Q: What does r²SCAN give for the (103) surface of SnGe2Si in I-42d?
A: The surface energy per unit area is 1.10 J m-2.

Task: estimate the r2SCAN+rVV10 result for the (0001) surface of CaLaGa4 in P6/mmm.
Answer: surface energy per unit area 1.18 J m-2

Q: What does r²SCAN give for the Ni₃Si₂ (102) surface in #59 (no spin)?
A: The surface energy per unit area is 1.61 J m-2.

Q: What does r2SCAN+rVV10 give for the (301) surface of RbAuH3 in I4/mmm?
A: The surface energy per unit area is 0.32 J m-2.

Q: What does r²SCAN give for the (100) surface of Os2Ga5Al in Cmm2?
A: The surface energy per unit area is 1.60 J m-2.

Task: estimate the r2SCAN+rVV10 result for a (0001)-oriented surface of germanium diselenide (GeSe₂) in #166.
Answer: surface energy per unit area 0.14 J m-2

Task: estimate the r²SCAN result for the Ta₉VO₂₅ (110) surface in #82.
Answer: surface energy per unit area 1.13 J m-2

Q: What does r2SCAN+rVV10 give for the (0001) surface of AgBi5Te2 in P-3m1?
A: The surface energy per unit area is 0.22 J m-2.

Task: estimate the r²SCAN result for the (100) surface of Ag2ZnSiTe4 in I-4 (remark: perhaps lowered by a distortion).
Answer: surface energy per unit area 0.36 J m-2

Task: estimate the r²SCAN result for the Ca₃Mg₅Zn₁₀ (111) surface in #9.
Answer: surface energy per unit area 0.90 J m-2

Q: What does r²SCAN give for the orthorhombic zinc silicon nitride (010) surface?
A: The surface energy per unit area is 2.24 J m-2.

Q: What does r2SCAN+U give for the double perovskite barium nickel tungstate (111) surface?
A: The surface energy per unit area is 1.07 J m-2.

Q: What does r²SCAN give for the 3R-Nb₂CS₂ (0001) surface?
A: The surface energy per unit area is 0.04 J m-2.

Q: What does r²SCAN give for the (10-17) surface of NaSc2AsS2 in R3m?
A: The surface energy per unit area is 0.57 J m-2.

Task: estimate the r²SCAN result for the (01-11) surface of wurtsalt ZnZrN2 in P3m1 (remark: may be polar).
Answer: surface energy per unit area 1.62 J m-2

Q: What does r²SCAN give for the MgGa₃GeN₅ (111) surface in #20 (remark: may be polar)?
A: The surface energy per unit area is 2.24 J m-2.

Task: estimate the r²SCAN result for the MgGe₃P₂ (213) surface in #119.
Answer: surface energy per unit area 0.90 J m-2

Q: What does r²SCAN give for the (112) surface of Zr5Zn4 in I4/mmm?
A: The surface energy per unit area is 1.89 J m-2.

Task: estimate the r²SCAN result for the (010) surface of Hg2WO4 in C2/c.
Answer: surface energy per unit area 0.28 J m-2

Q: What does r²SCAN give for the PbLa₁₀S₁₆ (110) surface in #81 (another cut)?
A: The surface energy per unit area is 0.65 J m-2.

Task: estimate the r²SCAN result for the Ge₂As₃P (001) surface in #25.
Answer: surface energy per unit area 0.08 J m-2

Q: What does r²SCAN give for the Ge₂₄Se₅ (001) surface in #44?
A: The surface energy per unit area is 0.31 J m-2.

Q: What does r²SCAN give for the (130) surface of Sr2OBr2 in Ibam?
A: The surface energy per unit area is 0.38 J m-2.

Q: What does r²SCAN give for the Na₂Cd₃SnO₆ (11-22) surface in #151?
A: The surface energy per unit area is 0.95 J m-2.

Task: estimate the r²SCAN result for the (100) surface of Zn3TiGe2N6 in Pna21.
Answer: surface energy per unit area 1.67 J m-2

Q: What does r²SCAN give for the Sc₃SiN₂ (10-10) surface in #194?
A: The surface energy per unit area is 1.38 J m-2.

Q: What does r²SCAN give for a (001)-oriented surface of LiLu₂O₂(BO₃) in #55?
A: The surface energy per unit area is 1.08 J m-2.

Task: estimate the r²SCAN result for the Ba₂Ru₃O₉ (111) surface in #197.
Answer: surface energy per unit area 1.00 J m-2

Task: estimate the r²SCAN result for the ScAu₃ (213) surface in #139.
Answer: surface energy per unit area 1.20 J m-2

Task: estimate the r²SCAN result for the Mo₂Zn₃Ga (11-23) surface in #194.
Answer: surface energy per unit area 1.89 J m-2

Q: What does r²SCAN give for the Hf₂AlSi₂ (121) surface in #71?
A: The surface energy per unit area is 1.39 J m-2.

Task: estimate the r²SCAN result for the Ag₂Be₁₇S₁₈ (102) surface in #115.
Answer: surface energy per unit area 0.79 J m-2